Simulation summary

TiCrSe2 (P-31m); r²SCAN (remark: doubtful: the cell and its end members may not have kept one structure); alloy formation enthalpy from the P63/mmc parent compounds TiSe and CrSe 2.943 meV atom⁻¹